DFT results

GGA-PBE gives AsBaNi2P (space group I4mm) (remark: doubtful: the k-mesh, or the interpolation on it, may be too coarse) a DOS near EF (about ±0.2 eV) of 0.748 states/eV per atom.

GGA-PBE predicts that CuGaO6Ti2 (space group R3) has a V/N of 10 A^3/atom.

HSE predicts that Al2BiLaO6 (space group R32) has a computed lowest direct band-gap energy E_dir of 3.990 eV.

HSE06@PBE gives Mo3Se8W (space group Pmm2) (under biaxial strain of -3.6% in the (010) plane) a computed lowest direct band-gap energy E_dir of 1.343 eV.